Computed values

1. GeCu2O4 (space group Fddd, No. 70), substitutional molybdenum on the germanium site (Mo_Ge), 1 in every 4 substituted: BEEF-vdW net spin magnetization integrated over the cell 0.002 μB, maximum local spin moment 0.472 μB
2. wurtzite ZnTe (space group P63mc), P substituting for Zn, 1 in 18: r²SCAN+rVV10 net spin magnetization integrated over the cell 1 μB, maximum local spin moment 0.464 μB
3. Ti4Pt3NiGe4 (space group R3m, No. 160), neutral vacant germanium site (Va_Ge) (site 2 of 4), 36 atoms per supercell: vdW-DF2 (remark: doubtful: the moment doesn't fit the electron count, so bands are partly filled on this k-mesh) net spin magnetization integrated over the cell 0.849 μB, maximum local spin moment 0.107 μB
4. MnSbS2Cl (space group Pnma, No. 62), substitutional phosphorus on the sulfur site (P_S) (5-fold site), 1 in every 16 substituted: DFT (r2SCAN) (remark: not the ground state) net spin magnetization integrated over the cell 39 μB, maximum local spin moment 4.480 μB